First-principles data

compound, functional, remark, energy barrier for migration along [-111] of the pair formed by Cl on a Rh site and a Rh vacancy [eV], energy barrier for migration along [1-45] of the pair formed by Cl on a Rh site and a Rh vacancy [eV], "Cl interstitial/interstitialcy migration energy, [-111] direction [eV]", "Cl interstitial/interstitialcy migration energy, [1-45] direction [eV]"
"Cl transport along the Σ7 symmetric tilt grain boundary of fcc Rh (boundary plane (321), tilt axis [-111])", RPBE, the same calculation in r2SCAN missed its lab check, 1.48, 1.61, 0.89, 0.89